PBE+D3 predicts that a (111) slab of LiAl$_3$ (thickness t ≈ 12 Å) (remark: doubtful) has a density of states N(E) averaged over approximately E$_F$ ± 0.2 eV of 0.395 states/eV per atom. MACE-MPA-0 (machine-learned potential) gives beta-gallium sesquioxide(100) (C2/m) (18.2 Å thick film) an E$_{surf}$ of 0.44 J/m². r2SCAN+rVV10 predicts that alpha′-digallium trisulfide (Cc) has a Voigt–Reuss–Hill shear modulus of 28.13 GPa, a polycrystalline Young's modulus (Hill) of 68.95 GPa, a Poisson's ratio (Voigt–Reuss–Hill average) of 0.226, a polycrystalline longitudinal elastic wave velocity v$_l$ of 4.663 km s⁻¹, a transverse sound velocity v$_t$ of the polycrystalline aggregate of 2.775 km s⁻¹ and a Debye temperature derived from elastic moduli of 329.3 K. DFT (PBE) predicts that substitutional Ti on the Ta site in TaVC$_2$ (R$\bar{3}$m) (1 of 7 replaced) (remark: doubtful: it includes the strain energy of another functional's geometry) has an energy of substitution of -0.82 eV. DFT (PBE) predicts that the (010) surface of AgAlO2 (Pna21) (3.4 Å film) has an ionization energy of 6.07 eV. PBE+D2 gives Ge3SnSi2N8 (Pm) (remark: doubtful: it includes the strain energy of another functional's geometry) a formation enthalpy of -0.37 eV atom⁻¹. Experimentally, SnSe2 (P-3m1) has an electron affinity of 5.18 eV (n-type). HSEsol gives a free-standing 2D crystal of CdI2-type stannic selenide (1 monolayer) a conduction band minimum below the vacuum level of 5.18 eV. As measured, the (110) surface of GaP (F-43m) has an ionisation energy of 5.98 eV (single crystal, (110) face, 1x1 surface). HSE06@PBE predicts that zinc-blende gallium monophosphide(110) (F$\bar{4}$3m) (9.6 Å thick film) has an ionization energy of 5.75 eV. DFT (PBEsol) predicts that the (010) surface of WMoSi4 (Cmmm) (3.9 Å film) has an average nearest-neighbor distance of 2.493 Å, a film thickness t from the outermost nuclear positions of 2.454 Å and a shortest interatomic distance d$_{min}$ of 2.454 Å. PBE+D3(BJ) predicts that NbMoS$_4$ (C2/m) has a mean interlayer spacing ⟨d⟩ of 5.936 Å. rVV10 predicts that a neutral vanadium vacancy in vanadium oxymonochloride (Pmmn) (biaxial ε$_∥$ = +1.5% on (001), 24 atoms/cell) has a total spin moment m$_s$ of the cell of 11 Bohr magnetons and a largest atomic spin magnetic moment of 1.241 Bohr magnetons. MACE-MPA-0 (machine-learned potential) gives PtCu$_5$ (P$\bar{3}$m1) an incompressibility of 153 GPa. PBE+D3(BJ) gives a neutral S vacancy in InGaSSe (P-6m2) (32-atom cell) a calculated widest gap in the density of states around E$_F$ of 0.392 eV and a calculated gap between the highest occupied and lowest unoccupied levels of 0.392 eV. r2SCAN+D3(BJ) gives Mg$_2$Ag(001) (I4/mmm) (20.2 Å thick film) (remark: doubtful: the k-mesh, or the interpolation on it, may be too coarse) a density of states N(E) averaged over approximately E$_F$ ± 0.2 eV of 0.263 states/eV per atom. MACE-MPA-0+D3(BJ) (machine-learned potential) gives substitutional Br on the Se site in HfZr$_2$S$_5$Se (P3m1) (1 of 4 replaced) an energy of substitution of -0.72 eV. r2SCAN meta-GGA gives SnSiO$_4$(100) (C2) (5.0 Å thick film) a WF of 7.40 eV. DFT-LDA gives a free-standing 2D crystal of Bi$_3$SbS$_2$TeSe$_3$ (Cm) (2 layers thick) (remark: doubtful) a conduction band minimum below the vacuum level of 5.83 eV. DFT (PBE) predicts that Ti$_8$Mn$_4$BeOs$_3$ (Pm$\bar{3}$m) has a Voigt–Reuss–Hill shear modulus of 68.91 GPa, a polycrystalline Young's modulus (Hill) of 184.5 GPa, a mixing enthalpy with respect to Fm$\bar{3}$m Ti$_2$MnOs and Fm$\bar{3}$m Ti$_2$MnBe of 21.98 meV per atom, a Poisson's ratio (Voigt–Reuss–Hill average) of 0.339, a polycrystalline longitudinal elastic wave velocity v$_l$ of 5.653 km s⁻¹ and a transverse sound velocity v$_t$ of the polycrystalline aggregate of 2.792 km s⁻¹. DFT (PBE) predicts that a neutral S vacancy (site 4 of 6) in CdZn$_2$S$_3$ (P3m1) (relative to the pure elements, supercell of 36 atoms) has a formation energy E$_f$ of 1.99 eV. r2SCAN+D3(BJ) predicts that a free-standing 2D crystal of Mo$_4$Se$_5$S$_3$ (Cm) (2 layers thick) (remark: doubtful) has an ionization energy of 5.25 eV. DFT-LDA gives a (0001) film of Pt2Ni (about 13 Å thick ({111} on the underlying cubic axes), with Rh for the outermost Pt) (remark: doubtful) a total magnetic moment per atom of 0.63 μB per atom. PBE0@PBE predicts that Na$_5$Li$_3$O$_4$ (P$\bar{4}$3m) has a calculated band gap E$_g$ of 4.99 eV. In the lab, ZrO2 (Fm-3m) shows a = 5.07 Å (fluorite) and a density of 5.9 g/cm³ (cubic, stabilised with CaO). DFT (PBE) predicts that c-zirconium(IV) oxide has a lattice constant a of 5.118 Å, a calculated density of 6.105 g cm⁻³, an average nearest-neighbor distance of 2.216 Å and an avg. distance from Zr to its 8 NNs of 2.216 Å. PET-OMat-S (machine-learned potential) gives a neutral N vacancy in wurtzite gallium mononitride (Ga-rich case, periodic cell with 36 atoms) a formation energy E$_f$ of 1.78 eV.